First-principles data

## cubic CrF$_{3}$ [I4$_{1}$32]
r2SCAN+U results
magnetic moment: 0.75 μB per atom

## hexagonal Re$_{2}$Be$_{3}$Si [P6$_{3}$/mmc]
DFT (r2SCAN) results
rigidity modulus: 144 GPa
Young modulus: 364 GPa

## triclinic Fe$_{7}$O$_{9}$F$_{3}$ [P1]
r2SCAN+U results
atomic volume: 10.5 Å³/atom

## PbCuTeO4 [Cc]
r2SCAN+rVV10 results
site magnetic moment (max.): 0.62 μ_B
μ$_{0M}$: 0.00 T
energy by which FM order is favored over the best competing order: -17 meV per magnetic atom